DFT results

We ran DFT (PBEsol) on randomly placed Mg atoms on Al sites in IrAl in Pm-3m (11.8 per 100 lattice sites, or 24% of the Al sites) and found that its minimum interatomic distance r$_{min}$ for Mg-Mg pairs is 2.96 Å, its minimum Mg–Al nearest-neighbor distance is 2.97 Å, its minimum Mg–Ir nearest-neighbor distance is 2.57 Å, its minimum interatomic distance r$_{min}$ for Al-Al pairs is 2.99 Å, its minimum Al–Ir nearest-neighbor distance is 2.52 Å and its minimum interatomic distance r$_{min}$ for Ir-Ir pairs is 2.89 Å.